r2SCAN+rVV10 run on Cs3Tl2Cl9 (space group R-3c) finished: mh* (ab plane) = 1.8 m_0, hole eff. mass (c direction) = 4.1 m_0
r²SCAN run on Na2Nb4O11 (space group Cc) finished: hole effective mass along the b axis = 2.7 m_0, a-axis hole mass mh,a = 2.9 m_0, hole effective mass mh* normal to the (001) plane = 30 m_0
r²SCAN run on Bi4V2O11 (space group Cm) finished: hole effective mass along the b axis = 1.4 m_0, hole effective mass at 16° from the normal to the ab plane = 4.3 m_0, hole effective mass mh* at 16° from [100] = 9.4 m_0
r²SCAN run on CuZnSi2O6 (space group C2/c) finished: a-axis hole mass mh,a = 6.2 m_0, hole effective mass along the b axis = 6.6 m_0
r²SCAN run on BaLaAlO4 (space group P2_1/m) finished: hole effective mass along the b axis = 0.94 m_0, effective hole mass along a direction tilted 8° from the normal to the b–c plane = 10 m_0, mh* (8° from c) = 29 m_0
r²SCAN run on InSbO4 (space group I4_1md) finished: mh* (ab plane) = 1.6 m_0, hole eff. mass (c direction) = 2.6 m_0
r2SCAN+rVV10 run on Ba2Sb2O2Se3 (space group C2/m) finished: effective hole mass along a direction tilted 10° from the normal to the b–c plane = 0.29 m_0, hole effective mass along the b axis = 0.62 m_0, mh* (10° from c) = 1.6 m_0
r2SCAN+rVV10 run on Na3Tb2DyTe6 (space group C2/m) finished: hole effective mass along the b axis = 0.37 m_0, a-axis hole mass mh,a = 0.37 m_0, hole effective mass mh* normal to the (001) plane = 2.3 m_0
r2SCAN+rVV10 run on SrBi2O(BO3)2 (space group P6_3/m) finished: mh* (ab plane) = 1.4 m_0, hole eff. mass (c direction) = 1.4 m_0
r2SCAN+rVV10 run on Rb3Pb2I2Br5 (space group I4/mmm) finished: mh* (ab plane) = 0.24 m_0
r²SCAN run on Rb2TeF6 (space group I4/m) finished: mh* (ab plane) = 11 m_0, hole eff. mass (c direction) = 8.1 m_0
r²SCAN run on RbNaZn3O4 (space group Cm) finished: hole effective mass along the b axis = 1.2 m_0, hole effective mass mh* at 14° from [100] = 12 m_0, hole effective mass at 14° from the normal to the ab plane = 28 m_0
r2SCAN+rVV10 run on ordered Cs1.5Rb0.5TlBr3 (space group C2/m) finished: hole mass along an axis tilted 12° from [10−1] = 2.6 m_0, hole effective mass along the b axis = 5.2 m_0, hole mass along an axis tilted 12° from [101] = 8.9 m_0
r2SCAN+U+rVV10 run on RbNa2MnCl6 (space group P1) finished: mh* (18° from b*) = 5.2 m_0, hole effective mass at 19° from the normal to the ab plane = 20 m_0, hole mass along an axis tilted 10° from [111] = 24 m_0
r2SCAN+rVV10 run on C12H12O3S (space group P-1) finished: effective hole mass along a direction tilted 11° from the normal to the b–c plane = 3.6 m_0, hole mass along an axis tilted 3° from [01−1] = 11 m_0, hole mass along an axis tilted 16° from [011] = 18 m_0
r²SCAN run on Sr3CaRhO6 (space group R-3c) finished: mh* (ab plane) = 3.2 m_0, hole eff. mass (c direction) = 3.0 m_0
r2SCAN+U run on KGdNiO3 (space group Cmcm) finished: hole eff. mass (c direction) = 1.7 m_0, a-axis hole mass mh,a = 30 m_0
r²SCAN run on CaPdSeO6 (space group P312) finished: mh* (ab plane) = 7.1 m_0, hole eff. mass (c direction) = 3.5 m_0
r²SCAN run on RbYMo2O8 (space group P-3m1) finished: mh* (ab plane) = 3.6 m_0, hole eff. mass (c direction) = 4.7 m_0
r²SCAN run on rhombohedral LaWN3 finished: mh* (ab plane) = 1.4 m_0, hole eff. mass (c direction) = 1.4 m_0
r2SCAN+rVV10 run on InNbCl6 (space group C2/m) finished: hole mass along an axis tilted 2° from [101] = 0.39 m_0, hole mass along an axis tilted 12° from [10−1] = 3.9 m_0, hole effective mass along the b axis = 6.1 m_0
r²SCAN run on Cs2BaAs2O6 (space group C2/m) finished: mh* (3° from c) = 1.1 m_0, hole effective mass along the b axis = 1.7 m_0, effective hole mass along a direction tilted 3° from the normal to the b–c plane = 6.0 m_0
r2SCAN+rVV10 run on NaTl2YCl6 (space group R-3) finished: mh* (ab plane) = 3.6 m_0, hole eff. mass (c direction) = 3.0 m_0
r²SCAN run on CsKPbO3 (space group C2/c) finished: hole eff. mass (c direction) = 1.1 m_0, hole effective mass perpendicular to the bc plane = 33 m_0, hole effective mass along the b axis = 39 m_0
r2SCAN+rVV10 run on Pb2CdO2F2 (space group C2/m) finished: hole mass along an axis tilted 10° from [10−1] = 2.1 m_0, hole effective mass along the b axis = 4.6 m_0, hole mass along an axis tilted 20° from [101] = 8.7 m_0
r²SCAN run on KCN (space group R3m) finished: mh* (ab plane) = 8.3 m_0, hole eff. mass (c direction) = 1.5 m_0
r2SCAN+rVV10 run on Mg5MnSb4 (space group P3m1) finished: mh* (ab plane) = 1.7 m_0, hole eff. mass (c direction) = 0.21 m_0
r2SCAN+rVV10 run on MnInAlSe4 (space group I-4) finished: mh* (ab plane) = 2.9 m_0, hole eff. mass (c direction) = 2.4 m_0
r2SCAN+U run on LaCrO4 (space group P2_1/c) finished: hole effective mass mh* at 4° from [100] = 5.6 m_0, hole effective mass along the b axis = 15 m_0, hole effective mass at 4° from the normal to the ab plane = 16 m_0
r²SCAN run on KLiO (space group Pnma) finished: hole effective mass along the b axis = 6.4 m_0, a-axis hole mass mh,a = 13 m_0, hole eff. mass (c direction) = 36 m_0
r2SCAN+rVV10 run on C10H10N12O2Zn (space group P2_1/c) finished: hole effective mass along the b axis = 1.5 m_0, a-axis hole mass mh,a = 4.9 m_0, hole effective mass mh* normal to the (001) plane = 33 m_0
r2SCAN+rVV10 run on LiTl2TaS4 (space group C2) finished: hole effective mass along the b axis = 0.61 m_0, hole effective mass mh* at 9° from [100] = 0.73 m_0, hole effective mass at 9° from the normal to the ab plane = 1.5 m_0